Computed values

Task: estimate the GGA-PBEsol result for indium-doped GaN, hexagonal BN-like polymorph with planarity enforced, 8.33% cation-site doping (wz (0001) in-plane lattice, ε∥ = -2%, 1 SQS, Ga₄₄In₄N₄₈) (remark: not checked against measurements).
Answer: energy relative to the wz film 629.1 meV per formula unit

Q: What does r2SCAN+rVV10 give for layered hexagonal AlN with Zr donors on 6.25% of the cation sublattice and compensating metal-site vacancies on 2.08% of it, flat layers imposed (wz (0001) in-plane lattice, ε∥ = -1%, 1 SQS, Al₄₄Zr₃N₄₈) (remark: not checked against measurements)?
A: The energy relative to the wz film is 397.5 meV per formula unit.

Task: estimate the HSE06 on r2SCAN+rVV10 geometries result for Mg/Si co-substituted GaN in the layered hexagonal phase, kept flat, with cation-site fractions of 16.7% and 16.7%, respectively (wz (0001) in-plane lattice, ε∥ = +2%, 1 SQS, Ga₃₂Mg₈Si₈N₄₈) (remark: not checked against measurements).
Answer: energy relative to the wz film 439.6 meV per formula unit

Task: estimate the LDA result for Ca/Hf co-substituted AlN in the layered hexagonal phase, kept flat, with cation-site fractions of 16.7% and 16.7%, respectively (wz (0001) in-plane lattice, ε∥ = 0%, 1 SQS, Al₃₂Ca₈Hf₈N₄₈) (remark: not checked against measurements).
Answer: energy relative to the wz film 270.9 meV per formula unit

Q: What does HSE06 on r2SCAN+rVV10 geometries give for layered hexagonal (held flat) AlN with Hf on 6.25% of the cation sites and compensating vacancies on 2.08% of the cation sites (clamped to the wurtzite phase's (0001) plane at 0% biaxial strain, one quasi-random Al44Hf3N48 cell) (remark: not checked against measurements)?
A: The energy relative to the wz film is 351.1 meV per formula unit.

Task: estimate the LDA result for layered hexagonal (held flat) AlN with Mg on 8.33% of the cation sites and Hf on 8.33% of the cation sites (clamped to the wurtzite phase's (0001) plane at -3% biaxial strain, one quasi-random Al40Mg4Hf4N48 cell) (remark: not checked against measurements).
Answer: energy relative to the wz film 539.6 meV per formula unit